## V3Be2Si (Cmcm), (112) surface
DFT (r2SCAN) results
workfunction: 4.4 eV

## TaCoNi$_2$ (I4/mmm), (1 1 4) surface plane
DFT (r2SCAN) results
workfunction: 4.4 eV

## ScB$_2$ (I4$_1$/amd), (1 1 2) surface plane
DFT (r2SCAN) results
workfunction: 3.7 eV
measured: ScB2 (P6/mmm): work function = 2.9 eV (298 K)

## Mg$_2$MnN$_2$ (Immm), (1 0 3) surface plane
r2SCAN+rVV10 results
workfunction: 3.0 eV

## SrPtAl$_4$ (Pmma), (1 0 2) surface plane
DFT (r2SCAN) results
workfunction: 3.7 eV

## FeCo$_2$Si$_3$ (P2$_1$2$_1$2$_1$), (0 0 1) surface plane
DFT (r2SCAN) results
workfunction: 4.7 eV

## Nb3GaSi5 (P3121), (02-21) surface
DFT (r2SCAN) results
workfunction: 4.3 eV

## La$_2$Sb (I4/mmm), (1 0 5) surface plane
r2SCAN+rVV10 results
workfunction: 3.0 eV

## Ta$_4$Re$_4$C (P4/mmm), (1 1 1) surface plane
DFT (r2SCAN) results
workfunction: 4.5 eV

## MnNi$_2$Al$_3$ (P-3m1), (0001) surface plane
DFT (r2SCAN) results
workfunction: 3.8 eV

## ScPtGe (Pnma), (2 0 1) surface plane
DFT (r2SCAN) results
workfunction: 3.9 eV

## BaHf$_2$N$_3$ (P-3m1), (0001) surface plane
DFT (PBEsol) results
workfunction: 2.7 eV

## AcNi$_2$As$_2$ (P4/nmm), (1 1 1) surface plane, without spin polarization
DFT (r2SCAN) results
workfunction: 3.7 eV

## BaRh$_2$Bi$_2$ (P2$_1$/m), (0 1 0) surface plane
r2SCAN+rVV10 results
workfunction: 3.7 eV

## Pd3Cu (P-3m1), (02-21) surface
DFT (r2SCAN) results
workfunction: 5.1 eV

## SnGe8 (P-3), (0001) surface
r2SCAN+rVV10 results
workfunction: 4.6 eV